First-principles data

According to DFT (LDA), antimony incorporated on the tellurium sublattice (SbTe) (site 2 of 4) in a sheet of TaMoTe4 (tantalum molybdenum telluride) (1 out of 24) (remark: doubtful: it includes the strain energy of another functional's geometry) has a substitution energy of 0.9 eV.